formula & symmetry & theory & colour CIELAB (L*) & colour CIELAB (a*) & colour CIELAB (b*) & colour CIELAB (C*) \\
\hline
orthorhombic ordered LaIn$_{2.5}$Ga$_{0.5}$ & Amm2 & r²SCAN & 85 & -1 & 9 & 9 \\
AgTi3S6 & R-3 & r²SCAN & 65 & -5 & 10 & 11 \\
orthorhombic ordered YSe$_{0.75}$S$_{0.25}$ & Cmmm & r²SCAN & 80 & -1 & 29 & 29 \\
Mg3RhCu2 & P-3m1 & r²SCAN & 84 & -5 & 0.00 & 5 \\